compound  space group  functional  remark  result
NdNiGa2  Cmmm  DFT (r2SCAN)  -  Fermi-level DOS projected onto Nd 5d orbitals (per eV per Nd atom) 0.77; Fermi-level DOS projected onto Ni 3d orbitals (per eV per Ni atom) 0.52; Fermi-level DOS projected onto Ga 4s orbitals (per eV per Ga atom) 0.019; Fermi-level DOS projected onto Ga 4p orbitals (per eV per Ga atom) 0.41
triclinic Fe3Pb8F24  No. 2  hybrid DFT (HSE06)  -  calculated minimum direct band gap 3.32 eV; calculated SOC-corrected band gap 1.57 eV
tetragonal ZnMnCr2  No. 99  DFT (r2SCAN)  -  N(EF) 0.59 per eV per atom
orthorhombic Ga5Pt3Ca2  No. 72  DFT (r2SCAN)  -  Pt 5d electron count per atom (filled states) 9.0; Pt 5d-band center vs. EF (occupied states) -3.74 eV; Ga 4s electron count per atom (filled states) 1.2; Ga 4s-band center vs. EF (occupied states) -6.67 eV; Ga 4p electron count per atom (filled states) 2.4; Ga 4p-band center vs. EF (occupied states) -3.37 eV
tetragonal In3MnCl5  No. 140  r2SCAN+U+rVV10  -  ΔHf -1.14 eV/atom
tetragonal Co2Y5Si  No. 140  DFT (r2SCAN)  -  main component Vzz of the EFG tensor at Co 1.44 ×10²¹ V/m²; EFG asymmetry parameter η at the Co site 0.42; abs(CQ) for Co 14.6 MHz; highest ν_NQR(Co) 3.08 MHz; main component Vzz of the EFG tensor at Si 0.85 ×10²¹ V/m²; EFG asymmetry parameter η at the Si site 0.09
orthorhombic Al5P3S3  No. 25  DFT (r2SCAN)  -  electron density-of-states effective mass 0.58 m₀; CB effective density of states at room temperature 1.1e+19 cm⁻³; energy distance from the lowest conduction band to the next 0.07 eV; effective mass (holes) 1.5 m₀; density-of-states mass md* for holes 3.8 m₀; NV (300 K) 1.8e+20 cm⁻³
V5Cr4Fe  P4/mmm  DFT (r2SCAN)  metallic, and in good metals electrons carry most of the heat  ratio of bulk modulus to shear modulus 1.85; longitudinal speed of sound 5.84 km/s; transverse speed of sound 3.27 km/s; average speed of sound 3.64 km/s; Debye temperature 465 K; minimum lattice contribution to the thermal conductivity 1.3 W/m·K
tetragonal ZnNi2Ta  No. 123  DFT (r2SCAN)  -  abs(CQ) for Ni 4.13 MHz; highest ν_NQR(Ni) 2.06 MHz; main component Vzz of the EFG tensor at Zn 0.05 ×10²¹ V/m²; EFG asymmetry parameter η at the Zn site 0.00; abs(CQ) for Zn 0.144 MHz; highest ν_NQR(Zn) 0.043 MHz
monoclinic GaF2  No. 15  DFT (r2SCAN)  -  C46 -5.5 GPa
cubic Mg4YCa  No. 216  DFT (r2SCAN)  -  average volume per atom 27.0 Å^3/atom
SrYNi2Si4  Amm2  DFT (r2SCAN)  -  ΔHf -0.69 eV/atom